Calculated properties

[transition-state theory on HSE06-D3(BJ)//r2SCAN+rVV10] amorphous SiO2 with 4.1 OH per nm², reaction O-H* + Ru(tmm)(CO)3 → O-Ru(CO)3(tmm·H)* (Ru(tmm)(CO)3 = tricarbonyl(trimethylenemethane)ruthenium) at a full inhibitor layer of 1,3-diisopropylimidazol-2-ylidene (bound by IiPr + H* → C9H17N2*; 0.7 per nm²), 1.45 nm² cell, gas at 10 Pa (remark: not checked against measurements; one patch of a glass that a learned potential made; the product can fall back, so it assumes a further step that takes 1 s; the slab has a lower form; with estimated vibrations): lg(r_net / s⁻¹) per site, competing pathways excluded, T = 150 °C = -6.8, lg(r_net / s⁻¹) per site, competing pathways excluded, T = 250 °C = -8.0, lg(r_net / s⁻¹) per site, competing pathways excluded, T = 350 °C = -9.0
[r2SCAN+rVV10] clean (110) surface of tungsten, reaction Mo(NMe2)4 → Mo(NMe2)3* + NMe2* (Mo(NMe2)4 = tetrakis(dimethylamido)molybdenum) at a full inhibitor layer of aniline (bound by aniline → C6H6N* + ½ H2; 2.7 per nm²), less one molecule per cell,, 1.48 nm² supercell (remark: not checked against measurements; a higher saddle may lie on the way; its electronic state is in doubt): activation energy from the adsorbed state = 1.05 eV
[r2SCAN+rVV10] clean (0001) surface of ruthenium, reaction [C6H6N]* + HfCp2Me2 → Me* + [C6H6N]Hf(C5H5)2Me* (HfCp2Me2 = bis(cyclopentadienyl)dimethylhafnium) at a full inhibitor layer of aniline (bound by aniline → C6H6N* + ½ H2; 1.9 per nm²), 1.57 nm² supercell (remark: not checked against measurements; from a constrained structure, not a true saddle): apparent activation energy relative to the separated reactants = -0.65 eV, activation energy from the adsorbed state = 0.28 eV
[r2SCAN+rVV10] bare TiN(100), reaction [C4H10Si]H* + Ru(EtCp)2 → [C4H10Si]Ru(EtCp)* + EtCpH (Ru(EtCp)2 = bis(ethylcyclopentadienyl)ruthenium) at a full inhibitor layer of butylsilane (bound by SiH3(nBu) → SiC4H11* + ½ H2; 5.6 per nm²), 1.78 nm² cell (remark: not checked against measurements; from a constrained structure, not a true saddle; other bonds change too): apparent activation energy relative to the separated reactants = 7.23 eV, activation energy from the adsorbed state = 7.71 eV
[HSE06-D3(BJ)//r2SCAN+rVV10] bare amorphous HfO2, reaction Mo(CO)6 → MoC6O6* (in which its C bonds to the surface's O), 1.19 nm² cell (remark: not checked against measurements; one patch of a glass that a learned potential made): final-state energy with products adsorbed, relative to reactants at infinite separation = -1.46 eV
[RPBE//r2SCAN+rVV10] NiSi(010) (bare, space group Pnma, shortest axis b), reaction HfCp(NMe2)3 → C11H22HfN3* + H* (by C-H scission; HfCp(NMe2)3 = (cyclopentadienyl)tris(dimethylamido)hafnium), 1.13 nm² supercell (remark: not checked against measurements; the slab has a lower form): final-state energy with products adsorbed, relative to reactants at infinite separation = 2.03 eV
[rev-vdW-DF2//r2SCAN+rVV10] Si0.5Ge0.5(100) whose mixed Si-Ge dimers bear OH on Si and H on Ge, on alternating sides of the row, reaction Mo(CO)6 → Mo(CO)5* + CO, 1.22 nm² supercell (remark: r2SCAN+rVV10 missed its lab check on barriers; one random arrangement of the alloy): activation energy from the adsorbed state = 1.23 eV, apparent activation energy relative to the separated reactants = 0.74 eV
[rev-vdW-DF2//r2SCAN+rVV10] amorphous Si3N4 with 4.3 NH2 and 4.3 NH per nm², bis(ethylcyclopentadienyl)ruthenium adsorbed on a full inhibitor layer of octylphosphonic acid (bound by OctPO3H2 + NH2* → PC8H18O3* + NH3; 4.3 per nm²), less one molecule per cell,, 1.16 nm² cell (remark: not checked against measurements; one patch of a glass that a learned potential made; the reference layer relaxed to a lower form; the slab has a lower form): adsorption energy of the intact molecule, negative when bound = -0.55 eV
[optB88-vdW//r2SCAN+rVV10] clean (100) surface of copper, reaction Ru(EtCp)2 → C14H17Ru* + H* (by C-H scission; Ru(EtCp)2 = bis(ethylcyclopentadienyl)ruthenium) at a full inhibitor layer of aniline (bound by aniline → C6H6N* + ½ H2; 3.9 per nm²), less one molecule per cell,, 1.01 nm² supercell (remark: not checked against measurements; the inhibitors move aside, over an unknown barrier): apparent activation energy relative to the separated reactants = 0.35 eV, ΔE‡ shift of the TS level by the inhibitor (inhibited − uninhibited, best site on each) = 0.22 eV, final-state energy with products adsorbed, relative to reactants at infinite separation = -0.32 eV
[transition-state theory on r2SCAN+rVV10] disordered RuO2 adlayer on Ru(0001) with surface OH coverage of 3.8 per nm² (model of native RuOx on Ru), reaction HfCp(OMe)3 → Hf(OMe)3* + C5H5* (HfCp(OMe)3 = (cyclopentadienyl)trimethoxohafnium), 10 Pa gas pressure, 1.57 nm² cell (remark: this method missed its lab check on sticking probabilities; a lower path may exist; includes a change of the surface's moments; includes a rearrangement of the surface; one patch of a glass that a learned potential made; the product can fall back, so it assumes a further step that takes 1 s; with estimated vibrations): lg(r_net / s⁻¹) per site, competing pathways excluded, T = 150 °C = -6.3, lg(r_net / s⁻¹) per site, competing pathways excluded, T = 250 °C = -3.1, lg(r_net / s⁻¹) per site, competing pathways excluded, T = 350 °C = -2.6, lg(r_net / s⁻¹) per site, competing pathways excluded, T = 450 °C = -3.7
[r2SCAN+rVV10] Si(100)-(2×1), with one NH2 and one H on each dimer, and every NH2 on the same side of the row, reaction [C4H9S]* + Ru(EtCp)2 → EtCp* + [C4H9S]Ru(EtCp) (Ru(EtCp)2 = bis(ethylcyclopentadienyl)ruthenium) at a full inhibitor layer of butanethiol (bound by BuSH + NH2* → C4H9S* + NH3; 3.4 per nm²), less one molecule per cell,, 1.18 nm² cell (remark: not checked against measurements; a higher saddle may lie on the way; crowded by its periodic images; from a constrained structure, not a true saddle): activation energy from the adsorbed state = 3.80 eV
[transition-state theory on optB88-vdW//r2SCAN+rVV10] bare c-TaN(100) (distorted), reaction Ru(acac)3 → C15H20O6Ru* + H* (by C-H scission, on the surface's metal atoms; Ru(acac)3 = tris(acetylacetonato)ruthenium), 10 Pa gas pressure, 1.54 nm² cell (remark: r2SCAN+rVV10 missed its lab check on sticking probabilities; crowded by its periodic images; its electronic state is in doubt; the adsorbed molecule has a nearly broken bond; the ideal slab's distortion is peculiar to this cell; with estimated vibrations): log10(k/s⁻¹) from the adsorbed state at 250 °C = 6.5